amorphous HfO<sub>2</sub> surface at a coverage of 6.7 OH per nm², C atom (bonded to 2 O and C) of intact adsorbed tBuCOOH, surface concentration Γ = 0.84 nm⁻² by HSE06 ΔSCF on r2SCAN+rVV10 geometries (remark: not checked against measurements; one small patch, and a learned potential made the glass; at best metastable, as a reacted form is lower; less sure, as electrons probably drifted into a level that the hole pulls down) -> core-level C 1s binding-energy shift (relative to C bonded to 2 O and C in gaseous tBuCOOH) -0.91 eV
clean Ru(0001) surface, C atom (bonded to 2 H and 2 C) of intact adsorbed (2,4-dimethylpentadienyl)(ethylcyclopentadienyl)ruthenium, surface concentration Γ = 0.99 nm⁻² by PBEsol ΔSCF on r2SCAN+rVV10 geometries (remark: not checked against measurements; partly dissociated, with a bond stretched by over 18%; the hole is probably overscreened in this small cell; a charge-transfer final state, so the main line may lie higher) -> core-level C 1s binding-energy shift (relative to C bonded to 2 H and 2 C in gaseous Ru(EtCp)(dmpd), after adding the adsorbate-free surface's work function) -0.01 eV